Crystal; Space group; Case; Functional; Electron affinity [eV]
HgZn2Se3 (010) surface; Cc; 18.5 Å slab; HSE06; 4.37
InAlAsSb; Pmn21; (110) surface, 7.5 Å film; LDA; 3.93